Computed values

crystal  symmetry  case  method  remark  calculated band gap [eV]  observed
ordered inverse spinel zinc orthotitanate  -  -  HSE06 hybrid DFT  -  4.2  Zn2TiO4 (cubic inverse spinel, Fd-3m): optical gap 3.56 eV (direct Tauc plot, phase assigned within multiphase powder, diffuse reflectance Tauc plot)
CsICl6  R-3  -1.5% equibiaxial strain in (0001)  DFT (PBEsol)  -  2.3  -
CdHgZn8Se6Te4  C2  -  HSE06 hybrid DFT  -  1.5  -
BeZnGe2N4  Aem2  -  DFT (PBEsol)  doubtful: it relaxed to a cell whose proportions differ from the given one's by over 8%  1.9  -
Sc3Hf3MnTeSe  P-6  spin-polarized, FM  WC  -  0.0  -
orthorhombic Bi2Se3  Pnma  +0.75% uniaxial strain along [010]  HSE06 hybrid DFT  -  1.5  unstrained Bi2Se3 (tetradymite type, R-3m): band gap 0.28 eV
strontium silver aluminum selenide SrAg2AlSe4  I222  -  r2SCAN meta-GGA  -  0.0  -
Hg2Zn2SeTe3  P-4m2  -  GW (G0W0 from HSE06)  -  0.8  -